Calculated properties

| Compound | Symmetry | Case | Method | Remark | Result |
|---|---|---|---|---|---|
| FeCuO3 | R-3 | (0001) surface, 18.2 Å film | r²SCAN | not the ground state | mean nearest-neighbour distance 1.862 angstrom; separation of the film's two opposite outermost atomic planes 16.66 angstrom; shortest interatomic contact 1.824 angstrom |
| MgSn5Te6 (magnesium tin telluride) | C2/m, monoclinic | (010) facet, 19.8-Å-thick slab | HISS | - | calculated bandgap 0.70 eV |
| LaY2Sc3O9 | P1 | Ca substituting for Y (site 1 of 2), 1 in 4 | AM05 | - | calculated largest gap near E_F 3.364 eV; calculated E_gap (HOMO-LUMO) 0.023 eV |
| AuCu4 intermetallic | I4/mmm, tetragonal | (110) facet, 3.8-Å-thick slab | OFR2 | - | near-Fermi-level density of states (DOS, window half-width ≈ 0.2 eV) 0.370 states/eV per atom |
| SnZrS2Te2 | Pm, monoclinic | - | rVV10 | - | lowest optical-branch frequency at the BZ center (negative for an imaginary mode) 58.89 1/cm |
| Sr2NiPt3Si4 (strontium nickel platinum silicide) | P-4m2, tetragonal | - | r²SCAN | - | a 4.241 angstrom; unit cell dimension c 9.936 angstrom; mass density 8.654 g/cm^3; mean nearest-neighbour distance 2.607 angstrom; average nearest-neighbor distance around Si (CN = 4) 2.447 angstrom |
| Rh2Co intermetallic | P-3m1, trigonal | (10-10) facet, 9.1-Å-thick slab | r²SCAN | - | work function Φ 4.71 eV |
| ordered RbAlSe0.5S1.5 | P1, triclinic | - | HSE06 | - | median photon energy of the optical transitions 8.249 eV; enthalpy of mixing ΔH_mix from the C2/c end members RbAlS2 and RbAlSe2 1.399 meV atom⁻¹ |